Computed values

Crystal	Symmetry	Case	Functional	Remark	Result
ordered Mg0.5Hg0.5S	R-3m	under biaxial strain of +1% in the (0001) plane, other dimensions fixed	r2SCAN	-	lowest optical phonon at the zone centre (negative if imaginary) 84.15 cm⁻¹; mean electronic relative permittivity 5.287; long-wavelength refractive index (mean over directions) 2.299; birefringence (extraordinary less ordinary index) 0.808
TaNb2Si2C5	P3m1	-	PBEsol	-	lowest optical phonon at the zone centre (negative if imaginary) 59.73 cm⁻¹
Ta2W2Co	I4/mmm	-	HSE06	not the ground state	lowest optical phonon at the zone centre (negative if imaginary) 103.2 cm⁻¹
Ta2SiC	Immm	-	HISS	-	lowest optical phonon at the zone centre (negative if imaginary) 82.80 cm⁻¹
YScOSe2	P4/nmm	-	MACE-MPA-0 (machine-learned potential)	-	lowest optical phonon at the zone centre (negative if imaginary) 37.53 cm⁻¹
Al2B4As3Sb3	P3m1	fixed Ga2B4As3Sb3 cell	PET-MAD-S 1.6 (machine-learned potential)	-	lowest optical phonon at the zone centre (negative if imaginary) 51.26 cm⁻¹
GaAl5N6	P31m	-	r2SCAN	-	lowest optical phonon at the zone centre (negative if imaginary) 212.7 cm⁻¹; mean lattice thermal conductivity at 300 K 128.9 W/(m K); lattice thermal conductivity across the c axis at 300 K 126.3 W/(m K); lattice thermal conductivity along the c axis at 300 K 133.9 W/(m K); mean lattice thermal conductivity at 300 K with a single isotope of each element 132.9 W/(m K)
ordered HgSe0.4Te0.6	I-4m2	-	Stillinger-Weber (force field)	-	lowest optical phonon at the zone centre (negative if imaginary) 30.69 cm⁻¹
LiAg2Si	Fm-3m	fixed LiCu2Si cell	PBEsol	-	lowest optical phonon at the zone centre (negative if imaginary) 187.8 cm⁻¹; electron-phonon coupling constant λ 0.181; electrons' mean free path at 300 K 31.58 nm
ordered GaTe0.5S0.5	P6_3mc	+0.8% equibiaxial strain in (0001)	r2SCAN+D3(BJ)	-	lowest optical phonon at the zone centre (negative if imaginary) 17.99 cm⁻¹
GdScO3	Pnma	-	HISS	-	lowest optical phonon at the zone centre (negative if imaginary) 85.96 cm⁻¹
Ag2CdI4	I-42m	+1.2% equibiaxial strain in (100)	vdW-DF-cx	-	lowest optical phonon at the zone centre (negative if imaginary) 24.36 cm⁻¹